Simulation summary

| formula | case | theory | remark | result |
|---|---|---|---|---|
| the reaction Pt(CH3)2(cod)* + H* → Pt(CH3)(cod)* + CH4* on Pt(111) | cod: 1,5-cyclooctadiene | harmonic transition-state theory on optB88-vdW//rev-vdW-DF2 | the same calculation in rev-vdW-DF2 missed its lab check on barriers | log10 of the forward rate constant in s⁻¹ (200 °C, per site at unit coverages) 4.4; log10 of the forward rate constant in s⁻¹ (300 °C, per site at unit coverages) 5.9; log10 of the forward rate constant in s⁻¹ (400 °C, per site at unit coverages) 7.0; log10 of the backward rate constant in s⁻¹ (300 °C, per site at unit coverages) -1.1 |
| reaction Al(N(CH3)2)(Cp)* → Al(N(CH3)2)* + (Cp)* on Al/Cu-terminated η2-CuAl(001) (axes b < c < a) | - | harmonic transition-state theory on rev-vdW-DF2 | this method missed its lab check on barriers | log10 of the forward rate constant in s⁻¹ (200 °C) 7.2; log10 of the forward rate constant in s⁻¹ (300 °C) 8.0; log10 of the forward rate constant in s⁻¹ (400 °C) 8.7; log10 of the backward rate constant in s⁻¹ (300 °C, per site at unit coverages) 6.7 |
| elementary step H2O* → OH* + H* on RhAl(110) (Al/Rh termination, AlCl precoverage 3.0 nm⁻²) | A = 1.01 nm² | harmonic transition-state theory on rev-vdW-DF2 | this method missed its lab check on clean surfaces' barriers; the search may have missed a lower arrangement of the layer | log10 of the forward rate constant in s⁻¹ (200 °C) 7.1; log10 of the forward rate constant in s⁻¹ (300 °C) 8.1; log10 of the forward rate constant in s⁻¹ (400 °C) 8.8; log10 of the backward rate constant in s⁻¹ (300 °C, per site at unit coverages) 3.7 |
| elementary step Ru(CO)5* → Ru(CO)4* + CO* on Ru(0001) in the presence of 7.5 preadsorbed CO per nm² | A = 1.59 nm² | harmonic transition-state theory on optB88-vdW//rev-vdW-DF2 | the same calculation in rev-vdW-DF2 missed its lab check on clean surfaces' barriers; a ligand is bound by another atom than usual; an adsorbed state may be short-lived; the saddle has no imaginary mode on a rigid slab; may be too fast, as any rise to the separated fragments isn't counted | log10 of the forward rate constant in s⁻¹ (200 °C) 10.3; log10 of the forward rate constant in s⁻¹ (300 °C) 11.0; log10 of the forward rate constant in s⁻¹ (400 °C) 11.4 |
| the reaction Ir(hfac)(CO)2* → Ir(hfac)(CO)* + CO* on Ir(111) precovered with 11.2 Al per nm² | 1.61 nm² cell, hfac: hexafluoroacetylacetonate | harmonic transition-state theory on RPBE//rev-vdW-DF2 | the surface itself rearranges; it may split as it lands; the search may have missed a lower arrangement of the layer; may be too fast, as any rise to the separated fragments isn't counted | log10 of the forward rate constant in s⁻¹ (200 °C) 1.1; log10 of the forward rate constant in s⁻¹ (300 °C) 3.1; log10 of the forward rate constant in s⁻¹ (400 °C) 4.5 |
| surface reaction MoO2I2_ads → MoOI2_ads + O_ads on Mo(110) with 10.7 × 10¹⁴ cm⁻² of preadsorbed O | A = 1.12 nm² | harmonic transition-state theory on rev-vdW-DF2 | this method missed its lab check on clean surfaces' barriers; the layer rearranges into a higher form than its reference, and a lower one may exist; it may split as it lands; the layer has a lower arrangement that the search missed; the barrier may be far too high, as the path may not begin at the reactant's lowest pose | log10 of the forward rate constant in s⁻¹ (200 °C) 5.8; log10 of the forward rate constant in s⁻¹ (300 °C) 7.0; log10 of the forward rate constant in s⁻¹ (400 °C) 7.8 |
| MoI(ads) → Mo(ads) + I(ads) on Mo3Si(110) (Si termination) with 11.8 Si nm⁻² preadsorbed | A = 1.35 nm² | harmonic transition-state theory on optB88-vdW//rev-vdW-DF2 | the same calculation in rev-vdW-DF2 missed its lab check on clean surfaces' barriers; the surface itself rearranges; the barrier may be too high, as the path starts above the reactants' lowest state | log10 of the forward rate constant in s⁻¹ (200 °C) 5.2; log10 of the forward rate constant in s⁻¹ (300 °C) 6.4; log10 of the forward rate constant in s⁻¹ (400 °C) 7.3; log10 of the backward rate constant in s⁻¹ (300 °C, per site at unit coverages) 10.3 |
| Rh(acac)3(ads) + O(ads) → Rh(acac)2(ads) + CH3C(O)2CHC(CH3)O(ads) on Rh(211) | acac: acetylacetonate | harmonic transition-state theory on r2SCAN+rVV10//rev-vdW-DF2 | the same calculation in rev-vdW-DF2 missed its lab check on barriers; only an estimate, as no saddle converged; the slab's lower magnetic state isn't used | log10 of the forward rate constant in s⁻¹ (200 °C, per site at unit coverages) -8.9; log10 of the forward rate constant in s⁻¹ (300 °C, per site at unit coverages) -5.0; log10 of the forward rate constant in s⁻¹ (400 °C, per site at unit coverages) -2.3; log10 of the backward rate constant in s⁻¹ (300 °C, per site at unit coverages) -22.6 |
| reaction Al(N(CH3)2)2(Cp)* → Al(N(CH3)2)2* + (Cp)* on Al/Cu-terminated θ-CuAl2(101) | - | harmonic transition-state theory on optB88-vdW//rev-vdW-DF2 | the same calculation in rev-vdW-DF2 missed its lab check on barriers; the surface itself rearranges; the saddle has no imaginary mode on a rigid slab | log10 of the forward rate constant in s⁻¹ (200 °C) 9.6; log10 of the forward rate constant in s⁻¹ (300 °C) 10.2; log10 of the forward rate constant in s⁻¹ (400 °C) 10.7 |
| reaction MoH2Cp2* → MoHCp2* + H* on Si-terminated tetragonal MoSi2(112) precovered with 3.0 (Cp) per nm² | A = 1.65 nm² | harmonic transition-state theory on r2SCAN+rVV10//rev-vdW-DF2 | the same calculation in rev-vdW-DF2 missed its lab check on clean surfaces' barriers; the search may have missed a lower arrangement of the layer; may be too fast, as any rise to the separated fragments isn't counted | log10 of the forward rate constant in s⁻¹ (200 °C) 5.3; log10 of the forward rate constant in s⁻¹ (300 °C) 6.6; log10 of the forward rate constant in s⁻¹ (400 °C) 7.6 |
| SiH3Cl* → SiH3* + Cl* on the Si-terminated NbSi2(10-12) surface with 7.8 CH3/nm² preadsorbed | A = 1.53 nm² | harmonic transition-state theory on RPBE//rev-vdW-DF2 | the surface itself rearranges; the layer rearranges into a higher form than its reference, and a lower one may exist; the barrier may be too high, as the path starts above the reactants' lowest state; may include a further rebuilding of the surface; the barrier may be too low, as DFT didn't follow the whole path; the reactant is unbound in this method, so this means little | log10 of the forward rate constant in s⁻¹ (200 °C) 2.1; log10 of the forward rate constant in s⁻¹ (300 °C) 4.0; log10 of the forward rate constant in s⁻¹ (400 °C) 5.3 |
| dissociation of adsorbed HCN to adsorbed CH and N on Sc/Si-terminated ScSi(010) (unit cell with c < a < b) | - | harmonic transition-state theory on RPBE//rev-vdW-DF2 | - | log10 of the forward rate constant in s⁻¹ (200 °C) 1.0; log10 of the forward rate constant in s⁻¹ (300 °C) 3.0; log10 of the forward rate constant in s⁻¹ (400 °C) 4.5; log10 of the reaction probability per collision from the gas (300 °C) -2.4 |